formula & symmetry & case & method & remark & EA [eV] \\
\hline
orthorhombic germanium dioxide (GeO$_2$) & Pnma & (100) facet, thickness t = 4.8 Å & r2SCAN meta-GGA & - & 4.48 \\
CsPb2F5 & I4/mmm & (100) surface, 11.8 Å film & HSEsol & doubtful: the cell's symmetry or starting geometry may have kept it from a lower structure & 1.20 \\
tetragonal Cs$_2$I$_4$Mg & I4/mmm & (100) facet, thickness t = 8.7 Å & GGA-PBEsol & - & 2.57 \\
monoclinic RhSnTe & P2$_1$/c & (110) facet, thickness t = 8.8 Å & r2SCAN meta-GGA & - & 4.78 \\
orthorhombic Cd$_4$PbTe$_5$ & Imm2 & (100) facet, thickness t = 6.9 Å & vdW-DF3-opt2 & - & 4.02 \\
GaIn$_3$Se$_4$ & - & two-dimensional structure & PBEsol+D3(BJ) & doubtful & 4.32 \\
Cs2CeCl6 & P-3m1 & (0001) surface, 18.0 Å film & N12-SX & - & 3.79 \\
trigonal Hf$_3$S$_4$Se$_2$ & P31m & two-dimensional structure, 4L & HSE06+D3 & doubtful & 4.87 \\
tetragonal Fr$_2$I$_4$Sn & I4/mmm & (001) facet, thickness t = 9.6 Å & TASK & - & 2.54 \\
La2TaN3O & Immm & (100) surface, 9.9 Å film & HSE06 hybrid DFT & - & 1.68 \\
monoclinic Ge$_4$Si & C2/m & (100) facet, hydrogen-terminated film, 17.2 Å thick & rev-vdW-DF2 & - & 3.90 \\
triclinic LiC$_2$HO$_2$ & P$\bar{1}$ & (010) facet, thickness t = 14.1 Å & HSE12 & - & 2.68 \\